Simulation summary

Within DFT-HSE06, B on In's site in InAlP2 (P-4m2) (with the pure elements as reservoirs) (remark: not checked against measurements) is found to have a defect formation energy E^f for a mid-gap Fermi level of 1.49 eV, a stable charge state q at midgap EF of 0.00 e and a formation energy at the VBM for charge state 0 of 1.49 eV.
A substitutional boron impurity at the arsenic site in cubic Ga₇AlAs₈ (No. 216) (an ordered alloy, on the 16e site with 4 Ga neighbours at a mean 2.46 Å, with the pure elements as reservoirs) was studied in rev-vdW-DF2 with HSE06 band edges (remark: not checked against measurements), where its defect formation energy E^f for a mid-gap Fermi level equals 1.91 eV and its stable charge state q at midgap EF equals -2 e.
Interstitial fluorine in galena (PbS) (No. 225) (with the pure elements as reservoirs) was studied in r2SCAN+rVV10 with HSE06 band edges (remark: a lower state may be missing; not checked against measurements), where its defect formation energy E^f for a mid-gap Fermi level equals -2.72 eV and its stable charge state q at midgap EF equals -1 e.
Within r2SCAN with HSE06 band edges, Pb on Ga's site in GaAl7N8 (Cm) (an ordered alloy, with the pure elements as reservoirs) (remark: not checked against measurements) is found to have a defect formation energy E^f for a mid-gap Fermi level of 4.52 eV and a stable charge state q at midgap EF of 1 e.
Ag on Zr's site in Pb2ZrTiO6 (R3m) (with the pure elements as reservoirs) was studied in rev-vdW-DF2 with HSE06 band edges (remark: not checked against measurements), where its defect formation energy E^f for a mid-gap Fermi level equals 8.84 eV and its stable charge state q at midgap EF equals -3 e.
Mo on Li's site in ferroelectric LiNbO3 (R3c) (with the pure elements as reservoirs) was studied in DFT-HSE06 (remark: an unsure finite-size correction; a hybrid suits this metal reservoir poorly; not checked against measurements), where its defect formation energy E^f for a mid-gap Fermi level equals -0.65 eV.
F on S's site in Zn4SeS3 (P-43m) (an ordered alloy, with the pure elements as reservoirs) was studied in rev-vdW-DF2 with HSE06 band edges (remark: not checked against measurements), where its defect formation energy E^f for a mid-gap Fermi level equals -0.94 eV and its stable charge state q at midgap EF equals 1 e.
Within r2SCAN+rVV10 with HSE06 band edges, a substitutional iodine impurity at the selenium site in monoclinic As₂Se₃ (No. 14) (on the 4e site with 2 As neighbours at a mean 2.43 Å, with the pure elements as reservoirs) (remark: not checked against measurements) is found to have a defect formation energy E^f for a mid-gap Fermi level of 0.85 eV and a stable charge state q at midgap EF of 1 e.
Li on Zn's site in zinc-blende ZnS (F-43m) (with the pure elements as reservoirs) was studied in rev-vdW-DF2 with HSE06 band edges (remark: not checked against measurements), where its defect formation energy E^f for a mid-gap Fermi level equals -0.53 eV and its stable charge state q at midgap EF equals -1 e.
Within rev-vdW-DF2 with HSE06 band edges, a substitutional platinum impurity at the silicon site in orthorhombic Si₂CN₄ (No. 41) (with the pure elements as reservoirs) (remark: not checked against measurements) is found to have a defect formation energy E^f for a mid-gap Fermi level of 7.00 eV and a stable charge state q at midgap EF of -1 e.
Within r2SCAN with HSE06 band edges, N on O's site in rhombohedral LaAlO3 (R-3c) (with the pure elements as reservoirs) (remark: not checked against measurements) is found to have a defect formation energy E^f for a mid-gap Fermi level of 4.98 eV and a stable charge state q at midgap EF of -1 e.
Within DFT-HSE06, interstitial tungsten in rhombohedral Sb₂Te₃ (with the pure elements as reservoirs) (remark: an unsure finite-size correction; a lower state may be missing; a hybrid suits this metal reservoir poorly; not checked against measurements) is found to have a defect formation energy E^f for a mid-gap Fermi level of 2.72 eV, a stable charge state q at midgap EF of 0.00 e, a formation energy at the VBM for charge state +2 of 2.45 eV and a formation energy at the VBM for charge state 0 of 2.72 eV.
Within r2SCAN with HSE06 band edges, a substitutional phosphorus impurity at the oxygen site in orthorhombic MgZnO₂ (No. 26) (an ordered alloy, on the 2a site with 2 Mg + 2 Zn neighbours at a mean 1.98 Å, with the pure elements as reservoirs) (remark: not checked against measurements) is found to have a defect formation energy E^f for a mid-gap Fermi level of 6.23 eV and a stable charge state q at midgap EF of 0.00 e.
A substitutional scandium impurity at the hafnium site in HfZrO₄ (No. 4) (an ordered alloy, with the pure elements as reservoirs) was studied in rev-vdW-DF2 with HSE06 band edges (remark: not checked against measurements), where its defect formation energy E^f for a mid-gap Fermi level equals 0.62 eV and its stable charge state q at midgap EF equals -1 e.
A substitutional scandium impurity at the boron site in monoclinic Al₇BN₈ (No. 8) (an ordered alloy, with the pure elements as reservoirs) was studied in DFT-HSE06 (remark: a hybrid suits this metal reservoir poorly; not checked against measurements), where its defect formation energy E^f for a mid-gap Fermi level equals -3.22 eV, its stable charge state q at midgap EF equals 0.00 e and its formation energy at the VBM for charge state 0 equals -3.22 eV.
Within rev-vdW-DF2 with HSE06 band edges, H on As's site in Al4Sb3As (P-43m) (an ordered alloy, with the pure elements as reservoirs) (remark: not checked against measurements) is found to have a defect formation energy E^f for a mid-gap Fermi level of 3.19 eV and a stable charge state q at midgap EF of 0.00 e.